DFT results

Calculations on triclinic MnCu₂₃O₂₄ (P1̄) with r2SCAN+U yield a net magnetic moment of 0.0 μB/atom.
Calculations on monoclinic Sr₄GeN₄ (C2/c) with r²SCAN yield a net magnetic moment of 0.0 μB/atom.
Calculations on SnS (Pnma) with vdW-DF-cx yield a net magnetic moment of 0.0 μB/atom.
With r2SCAN+rVV10, we obtain for monoclinic Bi₂Ni (C2/m) a net magnetic moment of 0.0 μB/atom.
With r2SCAN+rVV10, we obtain for cubic Pd₃BaS₄ (Pm3̄n) a net magnetic moment of 0.0 μB/atom.
With r²SCAN, we obtain for cubic Zn₃Ir (Pm3̄m) a net magnetic moment of 0.0 μB/atom.
Calculations on rhombohedral Ga₂MgTe₂S₂ (R3̄m) with HSE06+D3 yield a net magnetic moment of 0.0 μB/atom.
With r2SCAN+U, we obtain for Sr3MoO6 (R-3) a net magnetic moment of 0.0 μB/atom.
With HSE, we obtain for rhombohedral Bi₂MgTiO₆ (bismuth magnesium titanate) (R3) a net magnetic moment of 0.0 μB/atom.
Calculations on trigonal CrPrTeO₆ (P3̄1c) with r2SCAN+rVV10 (remark: 4f moments left out) yield a net magnetic moment of 0.0 μB/atom.
Calculations on Ag2Zn3F8 (C2/m) with r²SCAN yield a net magnetic moment of 0.0 μB/atom.
Calculations on pyrochlore lutetium hafnate (Fd3̄m) with r²SCAN yield a net magnetic moment of 0.0 μB/atom.
Calculations on cubic Li3Bi (Fm-3m) with r2SCAN+rVV10 yield a net magnetic moment of 0.0 μB/atom.
With r2SCANh, we obtain for tetragonal Sn₁₆Mg₁₅GeP₃₂ (I4̄) a net magnetic moment of 0.0 μB/atom.
Calculations on cubic BiNiYb (F4̄3m) with r2SCAN+rVV10 yield a net magnetic moment of 0.0 μB/atom.
Calculations on orthorhombic CuPd₃Er₄ (Pmm2) with r²SCAN (remark: 4f moments left out) yield a net magnetic moment of 0.0 μB/atom.
With HSE, we obtain for tetragonal In₂Sr₃O₆ (I4/mmm) a net magnetic moment of 0.0 μB/atom.
Calculations on tetragonal MgLi₂GeTe₄ (I4̄) with HSE06+D3 yield a net magnetic moment of 0.0 μB/atom.
Calculations on hexagonal Ti₃Se₄ (P6₃/m) with r2SCAN+rVV10 yield a net magnetic moment of 0.0 μB/atom.
Calculations on Gd2ZrO5 (Cmcm) with HSE yield a net magnetic moment of 0.0 μB/atom.
Calculations on Ga7AlSb8 (F-43m) with r2SCAN+rVV10 yield a net magnetic moment of 0.0 μB/atom.
Calculations on rhombohedral Al₂Cd₂S₅ (R3m) with r2SCAN+rVV10 yield a net magnetic moment of 0.0 μB/atom.
With r2SCAN+rVV10, we obtain for tetragonal AlMg₂AgSe₄ (I4̄2m) a net magnetic moment of 0.0 μB/atom.
Calculations on orthorhombic Al₅Pd₃Y₂ (Ibam) with r²SCAN yield a net magnetic moment of 0.0 μB/atom.
Calculations on trigonal Ba₃CdTa₂O₉ (barium cadmium tantalate) (P3̄m1) with r²SCAN yield a net magnetic moment of 0.0 μB/atom.
With GGA-PBEsol, we obtain for Ni (nickel) a net magnetic moment of 0.6 μB/atom. Experiment gives it a saturation moment per atom of 0.606 μB (fcc, 0 K).
Calculations on trigonal Ho₂TeS₂ (P3̄m1) with r²SCAN (remark: 4f moments left out) yield a net magnetic moment of 0.0 μB/atom.
Calculations on Co2Ge (Pnma) with GGA-PBEsol yield a net magnetic moment of 0.3 μB/atom.
With r²SCAN, we obtain for hexagonal Ga₆CoGe₂ (P6̄2m) a net magnetic moment of 0.0 μB/atom.
With r²SCAN, we obtain for tetragonal Pd₃₁MnLa₁₆B₃₂C₁₆ (I4̄2m) (remark: the magnetic order is undecided) a net magnetic moment of 0.0 μB/atom.
Calculations on orthorhombic NaSCN (sodium thiocyanate) (Pnma) with HSE yield a net magnetic moment of 0.0 μB/atom.
Calculations on tetragonal Ga₅CuTe₈ (P4̄2m) with r2SCAN+rVV10 yield a net magnetic moment of 0.0 μB/atom.